Computed values

## Ag4Cu (Cmcm), (100) surface, 7.9 Å film
MACE-MPA-0 (machine-learned potential) results
E_surf: 0.8 J m⁻²

## YSc2PtGa3Ge2 (Amm2), (010) surface, 5.9 Å film
DFT (r2SCAN) results
E_surf: 1.1 J m⁻²